First-principles data

1. NH8F5 [I4_1/a]: HSE06 calculated Eg 9.8 eV
2. RuMnNb2 [P4/mmm]: r²SCAN average Bader volume of Nb 13.8 Å3, average Bader volume of Mn 13.9 Å3, average Bader volume of Ru 18.4 Å3